DFT results

| Formula | Space group | Case | Functional | Result |
|---|---|---|---|---|
| Hf2PtS2Te2Se2 | Cm | - | rev-vdW-DF2 | N(E) within ~0.4 eV of E_F 0.345 states/eV per atom; mixing energy relative to Hf2PtS2Se4 and Hf2PtS2Te4 in the Cm structure 37.99 meV per atom |
| orthorhombic TiTaRuCo | Pmmm | manganese incorporated on the tantalum sublattice, on 1 of 8 sublattice sites | r²SCAN | N(E) within ~0.4 eV of E_F 0.481 states/eV per atom; spin polarisation near the Fermi level 48.88 %; total spin magnetic moment of the cell 16.42 μ_B; highest spin moment of any atom 3.868 μ_B |